the reaction HCOOH* → CHOH* + O* on Ru(0001) precovered with 11.8 F per nm², 1.02 nm² cell | harmonic transition-state theory on r2SCAN+rVV10//rev-vdW-DF2 (remark: the same calculation in rev-vdW-DF2 missed its lab check on clean surfaces' barriers) | log10 of the rate constant of the forward reaction in s⁻¹ at 200 °C: -4.2 | log10 of the rate constant of the forward reaction in s⁻¹ at 300 °C: -1.4 | log10 of the rate constant of the forward reaction in s⁻¹ at 400 °C: 0.6 | log10 of the reverse rate coefficient in s⁻¹ per surface site at 300 °C, for unit coverages of the reacting species: 8.0 | common logarithm of the reaction probability per surface collision from the gas phase at 300 °C, layer blocking not included: -6.1
the reaction AlH(CH2CHCH2)* → AlH* + CH2CHCH2* on Al-terminated NiAl(100) | harmonic transition-state theory on RPBE//rev-vdW-DF2 (remark: no saddle, as the path falls straight to the products) | log10 of the rate constant of the forward reaction in s⁻¹ at 200 °C: 11.8 | log10 of the rate constant of the forward reaction in s⁻¹ at 300 °C: 11.9 | log10 of the rate constant of the forward reaction in s⁻¹ at 400 °C: 12.1 | log10 of the reverse rate coefficient in s⁻¹ per surface site at 300 °C, for unit coverages of the reacting species: 3.1
loss of one H atom from adsorbed CH3C(CH)C(CH)CH3 to the Al/Ru-terminated RuAl(110) surface, leaving CH3C(C)C(CH)CH3* and H* | harmonic transition-state theory on rev-vdW-DF2 (remark: this method missed its lab check on barriers) | log10 of the rate constant of the forward reaction in s⁻¹ at 200 °C: 12.6 | log10 of the rate constant of the forward reaction in s⁻¹ at 300 °C: 12.8 | log10 of the rate constant of the forward reaction in s⁻¹ at 400 °C: 12.9 | log10 of the reverse rate coefficient in s⁻¹ per surface site at 300 °C, for unit coverages of the reacting species: 8.4
CH2C(O)CHC(CH)O(ads) → CHC(O)CHC(CH)O(ads) + H(ads) on the Ir(100) surface | harmonic transition-state theory on RPBE//rev-vdW-DF2 | log10 of the rate constant of the forward reaction in s⁻¹ at 200 °C: 8.6 | log10 of the rate constant of the forward reaction in s⁻¹ at 300 °C: 9.4 | log10 of the rate constant of the forward reaction in s⁻¹ at 400 °C: 9.9 | log10 of the reverse rate coefficient in s⁻¹ per surface site at 300 °C, for unit coverages of the reacting species: 6.8
the reaction Rh(hfac)(CO)2* → Rh(CO)2* + hfac* on Rh(211) precovered with 10.1 H per nm², 1.78 nm² cell, hfac: hexafluoroacetylacetonate | harmonic transition-state theory on optB88-vdW//rev-vdW-DF2 (remark: the same calculation in rev-vdW-DF2 missed its lab check on clean surfaces' barriers; the barrier may be far too high, as the path may not begin at the reactant's lowest pose; DFT didn't follow the whole path; may be too fast, as any rise to the separated fragments isn't counted) | log10 of the rate constant of the forward reaction in s⁻¹ at 200 °C: 2.7 | log10 of the rate constant of the forward reaction in s⁻¹ at 300 °C: 4.7 | log10 of the rate constant of the forward reaction in s⁻¹ at 400 °C: 6.0 | common logarithm of the reaction probability per surface collision from the gas phase at 300 °C, layer blocking not included: 0.0
loss of one H atom from adsorbed CH3CH2CH3 to the Co/Si-terminated CoSi2(110) surface, leaving CH3CH2CH2* and H* | harmonic transition-state theory on rev-vdW-DF2 (remark: this method missed its lab check on barriers) | log10 of the rate constant of the forward reaction in s⁻¹ at 200 °C: 2.5 | log10 of the rate constant of the forward reaction in s⁻¹ at 300 °C: 4.1 | log10 of the rate constant of the forward reaction in s⁻¹ at 400 °C: 5.3 | log10 of the reverse rate coefficient in s⁻¹ per surface site at 300 °C, for unit coverages of the reacting species: 5.7 | log10 of the reactive sticking coefficient at 300 °C: -8.1
decomposition of surface-bound CH3CH(CH3)OH to surface-bound CH3CH(CH2)OH and H on Mo(110) with 3.6 coadsorbed PF3 per nm², 1.12 nm² cell | harmonic transition-state theory on RPBE//rev-vdW-DF2 (remark: may be too fast, as any rise to the separated fragments isn't counted) | log10 of the rate constant of the forward reaction in s⁻¹ at 200 °C: 3.7 | log10 of the rate constant of the forward reaction in s⁻¹ at 300 °C: 5.2 | log10 of the rate constant of the forward reaction in s⁻¹ at 400 °C: 6.2
CH3N* → CH3* + N* on Al/Cu-terminated θ-CuAl2(101) | harmonic transition-state theory on optB88-vdW//rev-vdW-DF2 (remark: the same calculation in rev-vdW-DF2 missed its lab check on barriers) | log10 of the rate constant of the forward reaction in s⁻¹ at 200 °C: -5.6 | log10 of the rate constant of the forward reaction in s⁻¹ at 300 °C: -2.3 | log10 of the rate constant of the forward reaction in s⁻¹ at 400 °C: 0.1
reaction Ti(N(CH3)2)3(Cp)* → Ti(N(CH3)2)2(Cp)* + N(CH3)2* on Si-terminated C54-TiSi2(111) precovered with 4.4 I per nm², 1.82 nm² cell | harmonic transition-state theory on r2SCAN+rVV10//rev-vdW-DF2 (remark: the same calculation in rev-vdW-DF2 missed its lab check on clean surfaces' barriers; the layer rearranges into a higher form than its reference, and a lower one may exist; may be too fast, as any rise to the separated fragments isn't counted) | log10 of the rate constant of the forward reaction in s⁻¹ at 200 °C: 0.0 | log10 of the rate constant of the forward reaction in s⁻¹ at 300 °C: 2.0 | log10 of the rate constant of the forward reaction in s⁻¹ at 400 °C: 3.4 | common logarithm of the reaction probability per surface collision from the gas phase at 300 °C, layer blocking not included: -11.3
reaction Si2Cl6* → 2 SiCl3* on Si-terminated IrSi(011) (axes b < a < c) precovered with 7.6 Cl per nm², 1.57 nm² cell | harmonic transition-state theory on r2SCAN+rVV10//rev-vdW-DF2 (remark: the same calculation in rev-vdW-DF2 missed its lab check on clean surfaces' barriers; the layer rearranges into a higher form than its reference, and a lower one may exist; only an estimate, as no saddle converged; may be too fast, as any rise to the separated fragments isn't counted) | log10 of the rate constant of the forward reaction in s⁻¹ at 200 °C: -29.4 | log10 of the rate constant of the forward reaction in s⁻¹ at 300 °C: -22.3 | log10 of the rate constant of the forward reaction in s⁻¹ at 400 °C: -17.3 | common logarithm of the reaction probability per surface collision from the gas phase at 300 °C, layer blocking not included: -35.6
the reaction Hf(N(CH3)2)3(Cp)* → Hf(N(CH3)2)2(Cp)* + N(CH3)2* on Hf/N-terminated HfN(100) | harmonic transition-state theory on rev-vdW-DF2 (remark: this method missed its lab check on barriers; only an estimate, as no saddle converged) | log10 of the rate constant of the forward reaction in s⁻¹ at 200 °C: 12.0 | log10 of the rate constant of the forward reaction in s⁻¹ at 300 °C: 12.0 | log10 of the rate constant of the forward reaction in s⁻¹ at 400 °C: 12.0 | log10 of the reverse rate coefficient in s⁻¹ per surface site at 300 °C, for unit coverages of the reacting species: 0.9 | log10 of the reactive sticking coefficient at 300 °C: 0.0
SiH2I2* dissociation to SiHI2* and H* on the Co/Si-terminated CoSi(100) surface at a preadsorbed PF3 coverage of 4.3 nm⁻², 1.17 nm² cell | harmonic transition-state theory on r2SCAN+rVV10//rev-vdW-DF2 (remark: the same calculation in rev-vdW-DF2 missed its lab check on clean surfaces' barriers; the slab's lower magnetic state isn't used) | log10 of the rate constant of the forward reaction in s⁻¹ at 200 °C: 11.5 | log10 of the rate constant of the forward reaction in s⁻¹ at 300 °C: 11.7 | log10 of the rate constant of the forward reaction in s⁻¹ at 400 °C: 11.8 | log10 of the reverse rate coefficient in s⁻¹ per surface site at 300 °C, for unit coverages of the reacting species: 9.8 | common logarithm of the reaction probability per surface collision from the gas phase at 300 °C, layer blocking not included: 0.0